Computed values

* Cs3TiS3 (space group P-1): the study of doping limits (r²SCAN, against HSE06's band edges) depth of the n-type pinning level below the bottom of the conduction band 0.14 eV, p-type Fermi-level pinning energy above the valence-band maximum -1.03 eV
* Hg2CdSeS2(100) surface (space group Cmc21): r²SCAN+rVV10 electron affinity χ from a semilocal functional 4.89 eV, semi-local DFT ionization potential (IP) 5.18 eV